Compound	Case	Method	Remark	Result
vacuum-separated ZrO2 (101) slab containing 8 cation layers and constructed from the monoclinic structure (space group P21/c)	bare	HSE06 on r2SCAN+rVV10 geometries	not checked against measurements	γ_surf (mean of both faces) 1.57 J/m²; energy with respect to the bulk monoclinic (P21/c) phase 510.0 meV per cation; absolute vacuum-level difference between the two surfaces 0.01 eV
reaction of adsorbed SiN(CH3)2 with adsorbed H to form adsorbed HN(CH3)2 and adsorbed Si on Si-terminated PtSi(011) (indexed with b < a < c)	-	r2SCAN+rVV10//rev-vdW-DF2	the same calculation in rev-vdW-DF2 missed its lab check; the saddle is only one stage's, and another may be higher; DFT didn't follow the whole path	E_act vs. separately adsorbed reactants 1.92 eV
gas-phase dissociation SnCl4(NCMe) → SnCl3(NCMe) + Cl	NCMe: acetonitrile	B2GP-PLYP-D3(BJ)//ωB97X-D3(BJ)	not checked against measurements	BDE at 0 K 3.41 eV
the aqueous cleavage of the Si-O bond of Si(OH)2-O in the ring Si(OH)2O(Si(OH)2O) (a cluster model of strained SiO2) by F⁻	3 further explicit waters, etchant at 1 mol/L, associative path	r2SCAN-D4/SMD//B3LYP-D4	this method missed its lab check	free energy of the pre-reaction complex with respect to the isolated reactants at 25 °C -10.4 kJ/mol; ΔG of TS1 for Si-F bond formation at 25 °C with respect to the separate reactants 12.2 kJ/mol; ΔGIM relative to the sum of the isolated reactants (adduct intermediate, T = 25 °C) -45.5 kJ/mol; Gibbs energy at 25 °C of the second transition state, where the silicon–oxygen bond breaks, referenced to infinitely separated reactants -40.1 kJ/mol; relative free energy of the product complex (PC) at 25 °C, with the sum of the isolated reactants set to zero -82.7 kJ/mol
c-In2O3	N substitutional on O (N_{O}), in its lowest form at each charge	DFT (r2SCAN)	the supercell may bias an open shell's anisotropy; not checked against measurements	P_min (q = 0), lowest principal value of the elastic dipole tensor Pij (P > 0 for expansion) 1.3 eV; intermediate principal elastic dipole component, charge 0 (sign convention: positive = expansive) 1.9 eV; maximum eigenvalue of the elastic dipole tensor Pij for q = 0 (positive = expansive) 4.3 eV
fluorinated β-Ga2O3(010), θ(F) = 11.6 nm⁻²	ligand transfer F* + HCl → Cl* + HF, which hands Cl to a top Ga atom (originally bonded to 3 F and 2 O), 1.37 nm² cell	r2SCAN+rVV10	this method missed its lab check on barriers; a higher saddle may lie on the way; the saddle covers only a later part of the step; the saddle may be that of another motion; the surface is metastable, as it has a lower form	activation energy from the initial state 0.10 eV; ETS relative to the separated reactants -0.74 eV; overall activation barrier including product desorption (maximum energy increase from any state to a subsequent one) 1.16 eV
amorphous SiO2 surface with 4.1 OH groups per nm²	band of the Si-H stretch of SiH3 bonded to O (the higher in wavenumber of 2 such; 2 modes per cell) at the reacting site after the step O-H* + SiH3(NiPr2) → O-SiH3* + HNiPr2, 1.5 nm² cell	DFT (PBEsol)	not checked against measurements; one small patch, and a learned potential made the glass; the product may have lower forms	IR intensity per cell from the dynamic dipole normal to the surface 48 km/mol
isolated neutral F–Re diatomic system	lowest electronic state found, relative to the separate atoms	scalar-relativistic CCSD(T)	not checked against measurements	V(r = 0.2 Å) 10501.0 eV; V(r = 0.3 Å) 4164.3 eV; V(r = 0.35 Å) 2764.0 eV; V(r = 0.4 Å) 1904.1 eV; V(r = 0.45 Å) 1353.9 eV; V(r = 0.5 Å) 982.7 eV
amorphous phase of In-Ga-Zn-O with 5:1:3 cation stoichiometry	O atom (bonded to 4 In at 2.18 to 2.47 Å), defect-free, quenched sample 1	LAK on r2SCAN geometries	such values missed their lab check; a learned potential made the glass	C_Q (e²qQ/h) of ¹⁷O 2.52 MHz
the reaction Ni(cyclo[CCHCHCHCH])(NO)* → Ni(NO)* + cyclo[CCHCHCHCH]* on Si-terminated NiSi2(111)	-	harmonic transition-state theory on r2SCAN+rVV10//rev-vdW-DF2	the same calculation in rev-vdW-DF2 missed its lab check on barriers	base-10 logarithm of the forward reaction rate constant in s⁻¹ at 200 °C -2.1; base-10 logarithm of the forward reaction rate constant in s⁻¹ at 300 °C 1.1; base-10 logarithm of the forward reaction rate constant in s⁻¹ at 400 °C 3.3; lg(k_rev/s⁻¹) at 300 °C, site-normalised, unit coverages 3.6
wurtzite AlN	Au substitutional on Al (Au_{Al}), charge -2, no free-carrier scattering, 1e20 defects/cm³	HSE06 (partly with r2SCAN force constants) + T-matrix and Boltzmann transport	the same calculation in r2SCAN missed its lab check on dopants that give free carriers; from a small supercell, whose images affect the defect strongly	mean inverse phonon lifetime at 2 THz from the defect mass difference alone 9.3 ns⁻¹; mean inverse phonon lifetime at 3 THz from the defect mass difference alone 200 ns⁻¹; mean inverse phonon lifetime at 4 THz from the defect mass difference alone 490 ns⁻¹; mean inverse phonon lifetime at 6 THz from the defect mass difference alone 82 ns⁻¹; mean inverse phonon lifetime at 8 THz from the defect mass difference alone 57 ns⁻¹; mean inverse phonon lifetime at 12 THz from the defect mass difference alone 77 ns⁻¹
Mo(110) clean surface	reaction AlHMe2 → AlMe2* + H* (dissociative adsorption), 1.12 nm² cell	r2SCAN+rVV10	-	zero-point correction to Ea from the adsorbed state -0.06 eV; ZPE correction to the apparent activation barrier, measured from the separated reactants -0.03 eV; ZPE(adsorbed state before reaction) − ZPE(separated reactants) 0.04 eV; ZPE(product) − ZPE(separated reactants) 0.02 eV
P42/nmc HfO2 with 75 cation% Zr layered plane by plane into adjacent cation planes normal to the polar phase's b-axis	stress-free, Zr24Hf8O64 cell	HSE06 on r2SCAN+rVV10 geometries	-	calculated bandgap energy (counting any defect levels) 5.81 eV
α-AlF3(01-12) at its fivefold-coordinated site	reaction Al* + 3 F* + H2(g) → Al vacancy + AlHF2(g) + HF(g) at a top Al atom (originally bonded to 5 F), 1.92 nm² cell	RPBE//r2SCAN+rVV10	r2SCAN+rVV10 missed its lab check on which materials etch	overall reaction energy per atom removed 4.66 eV
GeH2(GeH3)-H oxidation at the Ge-H bond (Ge cluster model, oxidant: HO2⁻, solvent: water)	3 further explicit waters, etchant at 1 mol/L, one-step oxidation	PBE0-D3(BJ)/SMD//B3LYP-D4	this method missed its lab check; B3LYP-D4 and ωB97M-V disagree, so the saddle may be misplaced; ωB97M-V's barriers for Ge and SiGe are far above those from measured etch rates	overall free-energy barrier ΔG‡ (25 °C, largest climb from the reactants or any earlier minimum) 113.8 kJ/mol; per-bond log10 TST rate (rate in s⁻¹) for 1 M etchant at T = 25 °C -7.1
Si(OH)F2-H oxidation at the Si-H bond (oxidant: AcOOH, solvent: water)	3 further explicit waters, etchant at 1 mol/L, multistep oxidation	ωB97M-V/SMD//B3LYP-D4	this method missed its lab check; probably too high, as this functional overestimates saddles with a long O-O bond	overall free-energy barrier ΔG‡ (25 °C, largest climb from the reactants or any earlier minimum) 85.0 kJ/mol; per-bond log10 TST rate (rate in s⁻¹) for 1 M etchant at T = 25 °C -2.1; log_10 of the second-order transition-state theory rate constant per bond in M⁻¹ s⁻¹ (25 °C, dilute limit) -2.1
NH2/NH-terminated amorphous Si3N4 (4.3 NH2/nm², 4.3 NH/nm²)	reaction N-H* + Mo(MeCp)(CO)2(NO) → N-Mo(CO)2(NO)* + MeCpH (Mo(MeCp)(CO)2(NO) = dicarbonyl(methylcyclopentadienyl)(nitrosyl)molybdenum) at a full inhibitor layer of acetic acid (bound by AcOH + NH2* → C2H3O2* + NH3; 4.3 per nm²), less one molecule per cell,, 1.16 nm² cell, gas at 10 Pa	transition-state theory on rev-vdW-DF2//r2SCAN+rVV10	not checked against measurements; its edge-sharing tetrahedra may be unusually reactive; one patch of a glass that a learned potential made; the slab has a lower form; with estimated vibrations	base-10 logarithm of the unimolecular rate constant from the adsorbed state in s⁻¹ at 250 °C -10.3
SiH2I surface species on a Mo5Si3(110) slab with silicon termination	-	r2SCAN+rVV10//rev-vdW-DF2	the same calculation in rev-vdW-DF2 missed its lab check	formation energy relative to SiH4(g), HI(g) and H2(g) -2.40 eV
Si(100)-(2×1) slab fully H-capped at the dimers, one H per dimer atom	etch step F2(g) → F (on a further Si) + F (on its neighbour Si), with the surface's Si-Si parted (the first reaction of F2 near the Si-Si dimer bond of (*Si)2(*SiH)SiH; doped with As; As in place of a subsurface Si, two bonds from the site), 1.18 nm² cell	RPBE//r2SCAN+rVV10	not checked against measurements	reaction energy relative to the separated reactants -5.69 eV
an O vacancy holding two H in amorphous In-Ga-Zn oxide (In:Ga:Zn = 3:1:1)	-	HISS	a learned potential made the glass; not checked against measurements	site-to-site standard deviation of the H incorporation energy into the vacancy from H2 gas, per H, q = 0 (empty) and q = 0 (filled), EF at the CBM 0.24 eV; site-to-site standard deviation of the H incorporation energy into the vacancy from H2 gas, per H, q = +2 (empty) and q = 0 (filled), EF at the CBM 0.39 eV
(132) twin boundary in C54 TiSi2	with a the shortest axis and c the longest	LAK + Landauer transport	the same calculation in r2SCAN missed its lab check on pure metals' clean boundaries	resistance-area product 2.14 fΩ m²; mean electron reflectance 57.5 %; areal Landauer conductance 0.2684 ×10¹⁵ S/m²
ionization of aqueous C2H6O2 to C2H5O2⁻ and H⁺	ligand, in any protonation state: ethylene glycol	DLPNO-CCSD(T)/CBS//B3LYP-D4 plus ωB97M-V/SMD solvation with no outer waters and a literature proton hydration energy	the same calculation in ωB97M-V/SMD missed its lab check; the method's mean absolute error on like measurements is 3.2 log units	acidity constant pK_a at 25 °C 24.8
amorphous Ga-Zn-O with Ga:Zn = 1:1	Ga atom (neighbours O at 1.92, 1.96, 2.02, 2.08, 2.10 and 2.21 Å; nearest metal Zn at 2.96 Å; 4.66 Å from the defect) at an O vacancy (charge +1; the missing O was bonded to 1 Ga and 2 Zn; nearest metals Zn at 1.7 Å, Ga at 1.9 Å, Zn at 2.1 Å, Ga at 3.1 Å and Ga at 3.4 Å)	HSE06 on r2SCAN geometries	not checked against measurements; a learned potential made the glass; this method's Ga and In couplings were 30 to 70% too small in two measured radicals; the isotropic part lacks core polarization; this form is never the stable one in HSE06	a_iso for ⁶⁹Ga 21.2 MHz; ⁶⁹Ga principal HFCC (smallest in magnitude) 20.3 MHz; intermediate-magnitude ⁶⁹Ga A-tensor principal component 20.4 MHz; principal ⁶⁹Ga HFCC (largest in magnitude) 22.9 MHz
gas-phase reaction TiCp(OH)3 → TiCp(OH)2 + OH	-	ωB97M-V//PBE0-D3(BJ)	not checked against measurements	bond dissociation enthalpy, ΔH_298 373.6 kJ/mol; reaction Gibbs free energy at 298 K and 1 bar 327 kJ/mol; reaction Gibbs free energy at 500 K and 1 bar 296 kJ/mol; reaction Gibbs free energy at 700 K and 1 bar 265 kJ/mol